## Sn2Al3CuSc3 (#189)
r2SCAN meta-GGA results
absorption cross section per unit volume of a small sphere in water from 400 to 700 nm: 13 μm²/μm³
absorption cross section per unit volume of a small sphere in water from 700 to 1350 nm: 4.3 μm²/μm³

## Cu3PdBa2Sb4 (#115)
r2SCAN meta-GGA results
CIE 1976 lightness: 67
a*: 2
CIELAB b* (+ yellow, − blue): -7
chroma C*: 8

## IrRa3O6 (#12)
HSE06 hybrid DFT results
calculated direct band gap: 2.04 eV

## Mg2Pd3Al2 (R-3m)
r2SCAN meta-GGA results
magnitude of e²qQ/h at the Al site: 10.6 MHz
highest pure quadrupole resonance frequency of aluminum: 3.17 MHz